DFT results

## 4H-SiC (P63mc, no. 186), H–As complex (H_i–As_Si), 4H polytype, charge +1, spin 1/2, on the quasi-cubic site of Si, about Cs symmetry, nucleus: C with 3 Si at 1.89 to 1.91 Å and 1 As at 1.92 Å, 1.92 Å from the atom with the most spin, mean of 2 alike
r²SCAN on HSE06 geometries results
remark: this charge is never the stable one
atomic spin population (Voronoi partitioning): 0.058 electrons

## c-Si, Mn–B complex (Mn_i–B_Si), charge +1, spin 5/2, about C3v symmetry, nucleus: Mn with 1 B at 2.21 Å and 9 Si at 2.48 to 2.82 Å, part of the defect and with the most spin
r²SCAN on HSE06 geometries results
atomic spin population (Voronoi partitioning): 3.823 electrons

## beta-Si3N4 (P63/m), P on Si's site next to interstitial H, charge +1, spin 1/2, about C1 symmetry, nucleus: Si with 4 N at 1.72 to 1.78 Å, 2.7 Å from the atom with the most spin, mean of 2 alike
HSE06 results
remark: this charge is never the stable one
atomic spin population (Voronoi partitioning): -0.001 electrons

## α-quartz SiO2 (P3221), P on Si's site next to a vacancy of O, charge 0, spin 1/2, about C1 symmetry, nucleus: Si with 3 O at 1.64 Å, with the most spin
HSE06 results
atomic spin population (Voronoi partitioning): 0.417 electrons
Ns↑ − Ns↓ in the atom's PAW sphere: 0.104 electrons
PAW-sphere p spin population of the atom: 0.114 electrons
integrated d spin density inside the atomic PAW sphere: 0.011 electrons

## monoclinic HfO2, La atom occupying a Hf lattice site, charge +2, spin 3/2, about C1 symmetry, nucleus: Hf with 7 O at 2.05 to 2.18 Å, 7.05 Å from the atom with the most spin
PBEsol on HSE06 geometries results
remark: a lower, rearranged state exists
atomic spin population (Voronoi partitioning): -0.014 electrons

## Hf1 O4 Zr1 (Pc, no. 7), C atom occupying an O lattice site, polar orthorhombic phase, Hf and Zr in alternate (001) planes, charge -1, spin 1/2, on the O site with 2 Hf and 2 Zr at a mean 2.19 Å, about C1 symmetry, nucleus: Hf with 7 O at 2.04 to 2.25 Å, 4.23 Å from the atom with the most spin
r²SCAN on HSE06 geometries results
remark: this charge is never the stable one
atomic spin population (Voronoi partitioning): 0.005 electrons